1. Th_Ir substitutional defect at the Σ5(310)[001] STGB in fcc Ir, boundary decorated with one Th atom per 0.23 nm², elongated along its normal at 0 K with the cross-section held fixed, bicrystal cell of 44 sites, smallest width 3.9 Å, interboundary distance 14 Å: r2SCAN meta-GGA (remark: a rearranged structure's, as its atoms slid first) average transverse stress at the stress maximum along the load axis, positive in tension 11.5 GPa, τ on the boundary plane at the highest normal stress 0.0 GPa
2. Σ3 (22-1)/(001)[1-10] asymmetric tilt grain boundary in fcc Cu, bicrystal model of 42 sites under tension normal to the boundary plane, in-plane strain held at zero, 0 K, min. width 2.5 Å, boundary-to-boundary distance 13 Å, 450 eV basis cutoff: r2SCAN meta-GGA average transverse stress at the stress maximum along the load axis, positive in tension 14.7 GPa, τ on the boundary plane at the highest normal stress 1.1 GPa